DFT results

Compound, Space group, System, Theory, Remark, Result
bare Co(0001), -, "surface Co atom (bonded to H and 9 Co, and to As of the adsorbate; 0.1 Å above the adsorbate-free surface's top heavy atom) beside reacted AsH3 (split into As (on Co) and 3 × H (on Co)), coverage 1.19 per nm²", r2SCAN on r2SCAN+rVV10 geometries, other products may be lower, "Q_Bader of Co (ground state) 0.09 e; Bader charge on Co in the core-hole state, including the charge of the hole -0.03 e; ground-state spin moment localized on Co 1.68 Bohr magnetons; Co local magnetic moment (spin part, with core hole) 0.30 Bohr magnetons"
MoP, P-6m2, "cobalt diffusing by the vacancy mechanism, occupying the P lattice site, associated with a missing P atom", DFT-r2SCAN, -, Bader charge on Co at the saddle point -0.15 e; μ(Co) at the transition state 1.86 Bohr magnetons; relaxation volume at the saddle point -1.7 Å³; minimum Co-Mo distance at the transition state 2.52 Å; minimum Co-P distance at the transition state 3.13 Å